First-principles data

Compound	Space group	System	Theory	Nearest-neighbor distance averaged over all atoms [Å]	Average distance from the Ti site to its 4 nearest neighbors [Å]
TiSnS<sub>4</sub>	I-4	on the lattice of HfSnS4	r²SCAN	2.305	2.282